Computed values

Q: What does DFT-HSE06 give for a Nb-on-Hf substitution adjacent to an O-site vacancy (NbHf–VO) in monoclinic hafnium oxide in P21/c, monoclinic (charge +2, spin 1/2, on the O site with 3 Hf at a mean 2.08 Å, about C1 symmetry, nucleus: Nb with 6 O at 1.92 to 2.24 Å, part of the defect and with the most spin) (remark: transition-metal guests' couplings missed their lab check; much of the isotropic part may be the PAW potential's error; the PAW potential put a test molecule's isotropic part far off; the orbital term is left out, and may be large)?
A: The smallest-magnitude principal value of the ⁹³Nb hyperfine tensor is 46.4 MHz, the intermediate-magnitude ⁹³Nb A-tensor eigenvalue is 138 MHz, the largest-magnitude ⁹³Nb A-tensor eigenvalue is 268 MHz and the core-polarisation contribution to A_iso(⁹³Nb) is -28.8 MHz.